DFT results

| Formula | Case | Method | Remark | Reaction energy (final less initial state) [eV] |
|---|---|---|---|---|
| near-interface C dangling bond with three Si neighbours in SiO2 on the polar 4H-SiC surfaces | 0.8 Å into the 4H-SiC from interface 2, the C face, (000-1), of 4H-SiC against SiO2, total charge 0, reaction: C-H + HF → C-F + H2 | HISS | one path at one site in one model; not checked against measurements | 2.26 |
| unsaturated Si bond (backing atoms Ge, Ge, Si) in the vicinity of the boundary between HfO2/SiO2 and Si0.75Ge0.25(001) constrained to the Si in-plane lattice parameter | 0.6 Å into the Si0.75Ge0.25 from interface 4, the lower (001) face of Si0.75Ge0.25 against SiO2, total charge 0, reaction: Si• + H2 → Si-H + H | DFT-HSE06 | one path at one site in one model; the released atom ends up bonded, not free; an end point may not be fully relaxed; the path dips below its end; this method missed its lab check | 0.60 |